tetragonal indium monobismuthide (P4/nmm, No. 129), r2SCAN structure / r2SCAN + SOC + Boltzmann transport with a constant mean free path (remark: the same calculation in r2SCAN missed its lab check; without dispersion, so weakly bound layers or chains may lie too far apart; the mean Hall coefficient's sign depends on the scattering that is assumed) / ordinary weak-field Hall coefficient at 295 K (negative if electron-like) (field along a): 117 ×10⁻¹⁰ m³/C / ordinary weak-field Hall coefficient at 295 K (negative if electron-like) (field along c): 25.7 ×10⁻¹⁰ m³/C / ordinary weak-field Hall coefficient at 295 K (negative if electron-like) (averaged over directions): 86.9 ×10⁻¹⁰ m³/C
CsTe2O6 (Fd-3m), r2SCAN structure / r2SCAN + Boltzmann transport with a constant relaxation time (remark: this method missed its lab check on Hall coefficients for a constant mean free path; its Fermi surface is small, so slight doping could change this greatly; the mean Hall coefficient's sign depends on the scattering that is assumed) / ordinary weak-field Hall coefficient at 295 K (negative if electron-like): -16.4 ×10⁻¹⁰ m³/C
hexagonal Bi2CoHf6 (P-62m, No. 189), r2SCAN structure / LAK + Boltzmann transport with a constant relaxation time (remark: the same calculation in r2SCAN missed its lab check on Hall coefficients for a constant mean free path; so anisotropic that a polycrystal's value can lie far from the mean) / ordinary weak-field Hall coefficient at 295 K (negative if electron-like) (field along a): -1.97 ×10⁻¹⁰ m³/C / ordinary weak-field Hall coefficient at 295 K (negative if electron-like) (field along c): 41.0 ×10⁻¹⁰ m³/C / ordinary weak-field Hall coefficient at 295 K (negative if electron-like) (averaged over directions): 12.4 ×10⁻¹⁰ m³/C
orthorhombic Al2NiY (Cmcm, No. 63), r2SCAN structure, axes a < c < b / r2SCAN + SOC + Boltzmann transport with a constant mean free path (remark: the same calculation in r2SCAN missed its lab check; a component's sign depends on the scattering that is assumed; so anisotropic that a polycrystal's value can lie far from the mean) / ordinary weak-field Hall coefficient at 295 K (negative if electron-like) (field along a): -0.909 ×10⁻¹⁰ m³/C / ordinary weak-field Hall coefficient at 295 K (negative if electron-like) (field along b): 4.92 ×10⁻¹⁰ m³/C / ordinary weak-field Hall coefficient at 295 K (negative if electron-like) (field along c): 3.04 ×10⁻¹⁰ m³/C / ordinary weak-field Hall coefficient at 295 K (negative if electron-like) (averaged over directions): 2.35 ×10⁻¹⁰ m³/C
CaIn2 (P63/mmc), r2SCAN structure / r2SCAN + SOC + Boltzmann transport with a constant relaxation time (remark: the same calculation in r2SCAN missed its lab check on Hall coefficients for a constant mean free path; the mean Hall coefficient's sign depends on the scattering that is assumed; so anisotropic that a polycrystal's value can lie far from the mean) / ordinary weak-field Hall coefficient at 295 K (negative if electron-like) (field along a): 41.6 ×10⁻¹⁰ m³/C / ordinary weak-field Hall coefficient at 295 K (negative if electron-like) (field along c): 13.5 ×10⁻¹⁰ m³/C / ordinary weak-field Hall coefficient at 295 K (negative if electron-like) (averaged over directions): 32.2 ×10⁻¹⁰ m³/C
CaNi12B6 (R-3m), r2SCAN structure / PBEsol + Boltzmann transport with a constant mean free path (remark: the same calculation in r2SCAN missed its lab check) / ordinary weak-field Hall coefficient at 295 K (negative if electron-like) (field along a): -0.956 ×10⁻¹⁰ m³/C / ordinary weak-field Hall coefficient at 295 K (negative if electron-like) (field along c): 0.398 ×10⁻¹⁰ m³/C / ordinary weak-field Hall coefficient at 295 K (negative if electron-like) (averaged over directions): -0.505 ×10⁻¹⁰ m³/C
orthorhombic B6La3Ru8 (Fmmm, No. 69), r2SCAN structure, axes a < b < c / r2SCAN + Boltzmann transport with a constant mean free path (remark: this method missed its lab check; a component's sign depends on the scattering that is assumed; the bands' parts of the mean Hall coefficient nearly cancel, so unequal scattering could change even its sign) / ordinary weak-field Hall coefficient at 295 K (negative if electron-like) (field along a): -0.810 ×10⁻¹⁰ m³/C / ordinary weak-field Hall coefficient at 295 K (negative if electron-like) (field along b): 2.02 ×10⁻¹⁰ m³/C / ordinary weak-field Hall coefficient at 295 K (negative if electron-like) (field along c): -0.708 ×10⁻¹⁰ m³/C / ordinary weak-field Hall coefficient at 295 K (negative if electron-like) (averaged over directions): 0.167 ×10⁻¹⁰ m³/C
WTe2 (Pmn21), r2SCAN structure, axes a < b < c / PBEsol + Boltzmann transport with a constant mean free path (remark: the same calculation in r2SCAN missed its lab check; without dispersion, so weakly bound layers or chains may lie too far apart; its Fermi surface is small, so slight doping could change this greatly; so anisotropic that a polycrystal's value can lie far from the mean) / ordinary weak-field Hall coefficient at 295 K (negative if electron-like) (field along a): -1.79 ×10⁻¹⁰ m³/C / ordinary weak-field Hall coefficient at 295 K (negative if electron-like) (field along b): -96.0 ×10⁻¹⁰ m³/C / ordinary weak-field Hall coefficient at 295 K (negative if electron-like) (field along c): -46.1 ×10⁻¹⁰ m³/C / ordinary weak-field Hall coefficient at 295 K (negative if electron-like) (averaged over directions): -47.9 ×10⁻¹⁰ m³/C